First-principles data

A 2D form of TiCl₂ (R3m, No. 160) (4 monolayers) was studied in rVV10 (remark: doubtful), where its valence band maximum below the vacuum level equals 4.47 eV. Within DFT (r2SCAN), Ti2WCu4Al (P21/m) is found to have a calculated electronic band gap of 0.00 eV. A 2D form of Eu₃Bi₂S₄F₄ (I4/mmm, No. 139) (1-layer slab) was studied in rVV10, where its calculated electronic band gap equals 0.00 eV. Within DFT (PBEsol), BeZnS₂ (Pmc2₁, No. 26) is found to have a mean atomic volume of 16.6 Å^3/atom. HfZrTi₂Fe₄Ir₄Ga₄ (I4̄2m, No. 121) was studied in DFT (r2SCAN), where its mean atomic volume equals 13.9 Å^3/atom. A neutral P-site vacancy (next to 1 Nb and 5 Ta) in Ta₄NbWP₆ (Imm2, No. 44) (periodic cell with 36 atoms) was studied in hybrid DFT (HSE06), where its DOS near EF (about ±0.4 eV) equals 0.284 states/eV per atom. A neutral Mg vacancy (4-fold site) in Mg3Si2 (P4/mbm) (40-atom cell, Si-rich) was studied in SCAN+rVV10 (remark: doubtful: it includes the strain energy of another functional's geometry), where its formation energy E_f equals 1.28 eV. As substituting for Hg in Cu2HgSiS4 (Pmn21) (1 in 4) was studied in hybrid DFT (HSE06), where its calculated largest energy gap near the Fermi level equals 1.270 eV, its calculated energy gap between occupied and unoccupied states equals 1.270 eV, its cell spin magnetic moment equals 1 μ_B and its maximum local spin moment equals 0.376 μ_B. a MgNi₃(0001) slab (P6₃/mmc, No. 194) (thickness t = 8.2 Å) was studied in hybrid DFT (HSE06) (remark: doubtful), where its total magnetic moment per atom equals 0.53 μB/atom. Within DFT (PBEsol), a Mg₃Hf₃Zr(0001) slab (P6₃/m, No. 176) (thickness t = 9.9 Å) is found to have an E_vac − EF of 4.08 eV. Within optB88-vdW, a neutral Pd-on-Sc antisite in LaScPd₂ (P4/mmm, No. 123) (32 atoms per supercell, pure elements as reference) (remark: doubtful: it includes the strain energy of another functional's geometry) is found to have a formation energy E_f of 0.94 eV. a LiCaAs(001) slab (Pnma, No. 62) (thickness t = 11.8 Å) was studied in MS0, where its conduction band minimum below the vacuum level equals 1.62 eV.